First-principles data

According to LAK ΔSCF on r²SCAN geometries, a Ga atom (with a share of the trapped electrons; neighbours O at 1.93, 1.96, 1.98 and 1.98 Å; nearest metal Ga at 2.53 Å; 1.55 Å from the defect) at an O vacancy (charge 0; the missing O was bonded to 3 Ga; nearest metals Ga at 1.4 Å, Ga at 1.5 Å, Ga at 2.3 Å, Ga at 3.3 Å and Ga at 3.3 Å) in Ga<sub>2</sub>O<sub>3</sub> in the amorphous state (remark: not checked against measurements; a learned potential made the glass) has a XPS chemical shift ΔE<sub>b</sub> of the Ga 2p level relative to its mean in the defect-free film of -0.32 eV.
According to HSE06 ΔSCF on r²SCAN geometries, a Ga atom (with a share of the trapped electrons; neighbours O at 1.88, 1.97 and 1.99 Å; nearest metal Ga at 2.63 Å; 1.53 Å from the defect) at an O vacancy (charge 0; the missing O was bonded to 3 Ga; nearest metals Ga at 1.5 Å, Ga at 1.7 Å, Ga at 1.9 Å, Ga at 3.6 Å and Ga at 3.6 Å) in amorphous oxide of In and Ga in the atomic ratio 1:5 (remark: not checked against measurements; a learned potential made the glass) has a XPS chemical shift ΔE<sub>b</sub> of the Ga 2p level relative to its mean in the defect-free film of -0.41 eV.
According to HSE06 ΔSCF on r²SCAN geometries, the nearest metal to an H on metal at an O vacancy holding two H (charge 0) in amorphous oxide of Ga and Zn in the atomic ratio 5:1 (remark: not checked against measurements; a learned potential made the glass; some sites include a lasting rearrangement of the glass) has a chemical shift of the Ga 2p binding energy with respect to its average in the defect-free film, averaged over the 6 Ga atoms bound to 4 O and 1 H of -0.26 eV.
According to r²SCAN ΔSCF, a Ga atom (with a share of the trapped electrons; neighbours O at 1.89, 1.90 and 1.93 Å; nearest metal Zn at 2.53 Å; 1.65 Å from the defect) at an O vacancy (charge 0; the missing O was bonded to 1 In, 1 Ga and 1 Zn; nearest metals Zn at 1.5 Å, Ga at 1.7 Å, In at 2.5 Å, In at 3.1 Å and Ga at 3.4 Å) in amorphous In-Ga-Zn oxide (In:Ga:Zn = 3:2:1) (remark: not checked against measurements; a learned potential made the glass) has a XPS chemical shift ΔE<sub>b</sub> of the Ga 2p level relative to its mean in the defect-free film of -0.50 eV.